GGA-PBEsol gives randomly distributed substitutional Mo on Cu sites in Cu (Fm-3m, #225) (12.0 per 100 lattice sites, begun with parallel moments) (remark: relaxed without spin) a typical Mo–Mo NN distance of 2.44 Å, a typical nearest-neighbor distance from Mo to Cu of 2.56 Å and a typical Cu–Cu NN distance of 2.49 Å.